First-principles data

1. Ti4NbGa3 in I4/mmm, (100) surface plane, 10.9 Å slab: DFT-PBEsol vacuum work function 4.5 eV
2. Cr2CuC in Pmmn: DFT-PBEsol formation enthalpy 0.1 eV per atom
3. BaAg2SnS2Se2 in C2, (100) surface plane, 4.1 Å slab: vdW-DF-C09 electron affinity 3.7 eV
4. Sb4O5Br2 in P21/c, neutral Sb vacancy (3-fold site), 44-atom cell, from the pure elements: hybrid DFT (HSE06) (remark: doubtful: it includes the strain energy of another functional's geometry) energy of formation 4.4 eV
5. LiMnF4 in P2_1/c, (110) surface plane, 8.5 Å slab: hybrid DFT (HSE06) electron affinity 4.8 eV
6. HfAuAg in P4/nmm, (100) surface plane, 5.1 Å slab: PET-OMAD-S (machine-learned potential) E_surf 1.8 J/m²
7. ordered ScSe0.5S0.5 in P6_3/mmc, (11-20) surface plane, 3.7 Å slab: DFT (LDA) vacuum work function 4.1 eV
8. YIn2GaAl3N7 in Cm: hybrid DFT (HSE06) volume 13 Å^3/atom
9. SrSnS2 in P21/m, (010) surface, 10.4 Å film: HISS electron affinity 3.1 eV
10. YPdGa2 in Cmcm, neutral Pd-on-Y antisite, 32-atom cell, from the pure elements: WC (remark: doubtful: it includes the strain energy of another functional's geometry) energy of formation 2.3 eV
11. NbNi2Al in P6_3/mmc: DFT (r2SCAN) unit cell dimension a 4.019 Å, c lattice constant 7.669 Å
12. RbBS2, (11-20) film, about 8 Å thick: DFT-PBEsol computed minimum direct band gap 2.667 eV
13. SrCa8Sb6 in R-3, Sn substituting for Sb, 1 in 12: SevenNet-l3i5 (machine-learned potential) energy of substitution 1.2 eV
14. Zr2NbSi2 in P4/mbm, (101) surface plane, 11.4 Å slab: r2SCAN+D3(BJ)-ATM (remark: doubtful: it includes the strain energy of another functional's geometry) E_surf 2.7 J/m²
15. Nb5Mo4 in I4/mmm, (101) surface plane, 12.1 Å slab: PET-MAD-S 1.6 (machine-learned potential) E_surf 2.8 J/m²
16. ordered Ge0.5Si0.5O2 in Pc, (010) surface plane, 7.1 Å slab: DFT-PBEsol electron affinity 5.0 eV